In3N2P in No. 156, +3% strain applied along the [11-20] axis by HSE -> electronic DOS in a window of about ±0.4 eV centered on the Fermi energy 0.048 states/eV per atom, strain energy per atom 5.921 meV/atom, uniaxial normal stress (compression negative) 3.463 GPa
TaMoS4 in No. 1 by r2SCAN+D3(BJ) -> electronic DOS in a window of about ±0.4 eV centered on the Fermi energy 0.435 states/eV per atom, ω_max(Γ) of the simulation cell 407.7 cm⁻¹
TiO in No. 187 by WC -> electronic DOS in a window of about ±0.4 eV centered on the Fermi energy 0.104 states/eV per atom
Nb6PdPt in Pm-3 by GGA-PBEsol -> electronic DOS in a window of about ±0.4 eV centered on the Fermi energy 1.079 states/eV per atom, G_VRH 85.40 GPa, aggregate Young's modulus Y (VRH) 226.2 GPa, ω_max(Γ) of the simulation cell 267.1 cm⁻¹, ΔH_mix relative to Nb3Pt (Pm-3n) and Nb3Pd (Pm-3n) -2.519 meV/atom, VRH Poisson's ratio 0.324
Rh2Co4AlGa5 in No. 139 by r2SCAN+rVV10 -> electronic DOS in a window of about ±0.4 eV centered on the Fermi energy 0.353 states/eV per atom, spin polarization near EF 24.08 %, maximum site-projected spin moment 0.668 μ_B
ScAu in P4/nmm by r²SCAN -> electronic DOS in a window of about ±0.4 eV centered on the Fermi energy 0.880 states/eV per atom, ω_max(Γ) of the simulation cell 206.8 cm⁻¹
Co2PtNiAlSi in No. 24, (100) plane strained biaxially by -1.5%, remaining dimensions unchanged by r²SCAN -> electronic DOS in a window of about ±0.4 eV centered on the Fermi energy 0.800 states/eV per atom, strain energy per atom 7.833 meV/atom, average in-plane stress (tensile positive) -6.559 GPa
TaWS4 in No. 1 by r²SCAN -> electronic DOS in a window of about ±0.4 eV centered on the Fermi energy 0.398 states/eV per atom
TiRu2RhAl2 in No. 10 by r²SCAN -> electronic DOS in a window of about ±0.4 eV centered on the Fermi energy 0.404 states/eV per atom
Mn6GaSn2Si3 in No. 65 by GGA-PBEsol -> electronic DOS in a window of about ±0.4 eV centered on the Fermi energy 0.897 states/eV per atom, spin polarization near EF -46.56 %, ω_max(Γ) of the simulation cell 343.9 cm⁻¹, maximum site-projected spin moment 1.630 μ_B
SrHg in No. 221 by r²SCAN -> electronic DOS in a window of about ±0.4 eV centered on the Fermi energy 0.650 states/eV per atom
GaB2N2As in P3m1 by LDA -> electronic DOS in a window of about ±0.4 eV centered on the Fermi energy 0.133 states/eV per atom
Ta2RhAu3 in Pm by GGA-PBEsol -> electronic DOS in a window of about ±0.4 eV centered on the Fermi energy 0.683 states/eV per atom, ω_max(Γ) of the simulation cell 189.3 cm⁻¹, ΔH_mix relative to TaRh2 (Cmcm) and TaAu2 (Cmcm) 23.83 meV/atom
B2Al4N5P in P3m1 by HSE -> electronic DOS in a window of about ±0.4 eV centered on the Fermi energy 0.057 states/eV per atom, C11 334.0 GPa, C12 136.2 GPa, C13 13.04 GPa, C33 107.7 GPa, C44 -272.5 GPa
Nb10CoIr in C2/m by LDA (VWN) -> electronic DOS in a window of about ±0.4 eV centered on the Fermi energy 0.924 states/eV per atom
AgInTeSe in No. 1 by BEEF-vdW -> electronic DOS in a window of about ±0.4 eV centered on the Fermi energy 0.397 states/eV per atom, ΔH_mix relative to AgInSe2 (R-3m) and AgInTe2 (R-3m) 7.810 meV/atom